FeAl₂Co₃ (space group #164) by PBEsol -> mass per unit volume 7.048 g/cm^3, mean distance to the closest neighbouring atom 2.426 Å, lattice parameter a 3.987 Å, c lattice constant 4.904 Å, average distance between Fe and its 8 nearest neighbours 2.441 Å, average distance between Al and its 8 nearest neighbours 2.447 Å